Simulation summary

Within r2SCAN+rVV10, Cs₃SbS₃ in P2₁3 is found to have a mean atoms-in-molecules (AIM) charge on Cs of 0.80 e, a mean atoms-in-molecules (AIM) charge on Sb of 1.02 e and a mean atoms-in-molecules (AIM) charge on S of -1.14 e.
Within r2SCAN+rVV10, CrN₂Se₂ in C2/m is found to have a mean atoms-in-molecules (AIM) charge on Cr of 1.19 e, a mean atoms-in-molecules (AIM) charge on N of -0.01 e and a mean atoms-in-molecules (AIM) charge on Se of -0.58 e.
AgSbOS in Pbcm was studied in r2SCAN, where its mean atoms-in-molecules (AIM) charge on Ag equals 0.32 e, its mean atoms-in-molecules (AIM) charge on Sb equals 1.80 e, its mean atoms-in-molecules (AIM) charge on O equals -1.29 e and its mean atoms-in-molecules (AIM) charge on S equals -0.83 e.
Nb5WMo4 in P4/mmm was studied in r2SCAN, where its mean atoms-in-molecules (AIM) charge on Nb equals 0.59 e, its mean atoms-in-molecules (AIM) charge on W equals -0.72 e and its mean atoms-in-molecules (AIM) charge on Mo equals -0.56 e.